Simulation summary

rhombohedral Sr4N2HBr [R-3m], neutral Sr-site vacancy (V_Sr) (3-fold site), calculated in a cell of 32 atoms; r²SCAN; mean outward shift of the defect site's first shell of neighbours: 0.240 Å; largest shift of a host atom: 0.241 Å
orthorhombic SnGe3Si6 [Imm2], neutral Si-site vacancy (V_Si) (site 6 of 6), calculated in a cell of 30 atoms; r²SCAN (remark: doubtful: a label or description may not fit the structure that was computed); mean outward shift of the defect site's first shell of neighbours: -0.583 Å
rhombohedral GaZn3Y4 [R-3m], neutral Y-site vacancy (V_Y) (next to 1 Ga and 7 Zn), calculated in a cell of 32 atoms; r²SCAN; mean outward shift of the defect site's first shell of neighbours: 0.010 Å; largest shift of a host atom: 0.168 Å
hexagonal Sn6Fe6Ti [P6/mmm], neutral Fe-site vacancy (V_Fe), calculated in a cell of 39 atoms; r²SCAN (remark: not the ground state); mean outward shift of the defect site's first shell of neighbours: -0.028 Å; largest shift of a host atom: 0.122 Å
rhombohedral Pt3Hf2Mg2 [R3m], neutral Pt-site vacancy (V_Pt) (site 1 of 3), calculated in a cell of 28 atoms; r²SCAN; mean outward shift of the defect site's first shell of neighbours: 0.007 Å; largest shift of a host atom: 0.151 Å
cubic Cu4RhTi [F-43m], neutral Rh-site vacancy (V_Rh), calculated in a cell of 24 atoms; r²SCAN; mean outward shift of the defect site's first shell of neighbours: 0.021 Å; largest shift of a host atom: 0.113 Å
tetragonal Pd5TiSi [P4/mmm], neutral antisite Ti on the Pd sublattice (Ti_Pd) (12-fold site), calculated in a cell of 28 atoms; r²SCAN; mean outward shift of the defect site's first shell of neighbours: 0.006 Å; largest shift of a host atom: 0.066 Å
monoclinic Sn3Si4C3 [Cm], neutral antisite C on the Si sublattice (C_Si) (next to 4 Si), calculated in a cell of 30 atoms; r²SCAN; mean outward shift of the defect site's first shell of neighbours: -0.323 Å; largest shift of a host atom: 0.349 Å
monoclinic CuNi3 [C2/m], neutral antisite Cu on the Ni sublattice (Cu_Ni) (next to 3 Cu and 9 Ni), calculated in a cell of 36 atoms; r²SCAN; mean outward shift of the defect site's first shell of neighbours: 0.012 Å; largest shift of a host atom: 0.025 Å
rhombohedral Cu5Mg [R32], neutral Cu-site vacancy (V_Cu) (next to 10 Cu and 2 Mg), calculated in a cell of 24 atoms; r²SCAN; mean outward shift of the defect site's first shell of neighbours: -0.009 Å; largest shift of a host atom: 0.230 Å
trigonal In3NiY3Si2 [P31m], neutral antisite Ni on the In sublattice (Ni_In), calculated in a cell of 27 atoms; r²SCAN; mean outward shift of the defect site's first shell of neighbours: -0.074 Å; largest shift of a host atom: 0.226 Å
trigonal PdRh2 [P-3m1], neutral Rh-site vacancy (V_Rh), calculated in a cell of 27 atoms; r²SCAN; mean outward shift of the defect site's first shell of neighbours: -0.046 Å; largest shift of a host atom: 0.079 Å
Ba3ScFe2O9 [P-3m1], neutral Ba vacancy (site 1 of 2), 30-atom cell; r²SCAN; mean outward shift of the defect site's first shell of neighbours: 0.012 Å; largest shift of a host atom: 0.207 Å
CaMn4Al8 [Immm], neutral Al vacancy (14-fold site), 26-atom cell; r²SCAN (remark: doubtful); mean outward shift of the defect site's first shell of neighbours: -0.011 Å; largest shift of a host atom: 0.093 Å
RuIr3 [Pm-3m], neutral Ir-on-Ru antisite, 32-atom cell; r²SCAN; mean outward shift of the defect site's first shell of neighbours: 0.009 Å; largest shift of a host atom: 0.009 Å
Zr2V3W [R-3m], neutral Zr-on-V antisite, 24-atom cell; r²SCAN; mean outward shift of the defect site's first shell of neighbours: 0.105 Å; largest shift of a host atom: 0.113 Å
trigonal Hf10Ge7 [P-31m], neutral Hf-site vacancy (V_Hf) (site 3 of 3), calculated in a cell of 34 atoms; r²SCAN; mean outward shift of the defect site's first shell of neighbours: -0.068 Å; largest shift of a host atom: 0.460 Å
hexagonal Sn2MnZr6 [P-62m], neutral antisite Zr on the Sn sublattice (Zr_Sn), calculated in a cell of 27 atoms; r²SCAN; mean outward shift of the defect site's first shell of neighbours: 0.004 Å; largest shift of a host atom: 0.153 Å
monoclinic BiPdBaSb [P21/m], neutral Ba-site vacancy (V_Ba), calculated in a cell of 32 atoms; PBEsol; mean outward shift of the defect site's first shell of neighbours: -0.018 Å; largest shift of a host atom: 0.107 Å
triclinic Nb3Ta3AsP5 [P1], neutral antisite Nb on the P sublattice (Nb_P) (site 2 of 5), calculated in a cell of 48 atoms; r²SCAN; mean outward shift of the defect site's first shell of neighbours: 0.133 Å; largest shift of a host atom: 0.246 Å
monoclinic Ni3Co3Fe4 [Pm], neutral Fe-site vacancy (V_Fe) (next to 2 Co, 6 Fe and 4 Ni), calculated in a cell of 40 atoms; r²SCAN; mean outward shift of the defect site's first shell of neighbours: -0.068 Å; largest shift of a host atom: 0.249 Å
monoclinic Mo9WGe6 [C2], neutral antisite W on the Ge sublattice (W_Ge) (next to 9 Mo and 1 W), calculated in a cell of 32 atoms; r²SCAN; mean outward shift of the defect site's first shell of neighbours: 0.020 Å; largest shift of a host atom: 0.113 Å
rhombohedral Sn2Ge2STe3 [R3m], neutral Te-site vacancy (V_Te) (next to 6 Ge), calculated in a cell of 32 atoms; r²SCAN; mean outward shift of the defect site's first shell of neighbours: -0.220 Å; largest shift of a host atom: 0.795 Å
Y3PdIn5 [P31m], neutral In-on-Y antisite, 27-atom cell; r²SCAN; mean outward shift of the defect site's first shell of neighbours: 0.017 Å; largest shift of a host atom: 0.094 Å